## orthorhombic NbSiC₂(100) in Pmn2₁, 9.5 Å slab
r²SCAN results
density of states within about 0.2 eV of the Fermi level: 0.268 states/eV per atom

## YInSe3 in R3c, neutral Se vacancy, 30-atom cell, from the pure elements
AM05 results
remark: doubtful: it includes the strain energy of another functional's geometry
formation energy: 2.04 eV

## černýite (Cu₂CdSnS₄)
r²SCAN results
calculated gap between filled and empty levels: 0.285 eV

## tetragonal KHBr₂ in I4/mcm, S(Br) defect, sublattice concentration 1/16
HSE06 results
substitution energy: 2.16 eV